Computed values

KAlTe2 (space group C2/c) by PET-OMAD-S (machine-learned potential) -> energy of formation -0.74 eV per atom